Crystal; Method; Remark; Result
monolayer YOI stacked on monolayer GaGeTe; r2SCAN+rVV10 with HSE06 band edges; this method failed a lab check: barrier for holes; ΔEv (GaGeTe relative to YOI) 1.58 eV
monolayer HfSeS stacked on monolayer MoSeS; r2SCAN+rVV10 with HSE06 band edges; this method failed a lab check: barrier for holes; ΔEv (MoSeS relative to HfSeS) -0.161 eV
monolayer WTeSe stacked on monolayer WSeTe; r2SCAN+rVV10 with HSE06 band edges; this method failed a lab check: barrier for holes; ΔEv (WSeTe relative to WTeSe) 0.677 eV
PtTe2 on MoTeSe; r2SCAN+rVV10 with HSE06 band edges; this method failed a lab check: barrier for holes; ΔEv (MoTeSe relative to PtTe2) -1.12 eV
MgBr2 on ZrS2; r2SCAN+rVV10 with HSE06 band edges; this method failed a lab check: barrier for holes; ΔEv (ZrS2 relative to MgBr2) 1.04 eV
monolayer Sb2Te2Se stacked on monolayer GeI2; r2SCAN+rVV10 with HSE06 band edges; this method failed a lab check: barrier for holes; ΔEv (GeI2 relative to Sb2Te2Se) -1.07 eV
monolayer PtSSe stacked on monolayer HfS2; r2SCAN+rVV10 with HSE06 band edges; this method failed a lab check: barrier for holes; ΔEv (HfS2 relative to PtSSe) -0.820 eV
monolayer ScOBr stacked on monolayer PbBi2Te4; r2SCAN+rVV10 with HSE06 band edges; this method failed a lab check: barrier for holes; ΔEv (PbBi2Te4 relative to ScOBr) 2.56 eV